trigonal AgAuCl₆ [No. 149] | MACE-MPA-0 (machine-learned potential) (remark: without LO-TO splitting) | top zone-centre optical mode 275 1/cm
orthorhombic Hg₄SSeTe₂ [No. 38] | Stillinger-Weber (force field) (remark: without LO-TO splitting) | top zone-centre optical mode 324 1/cm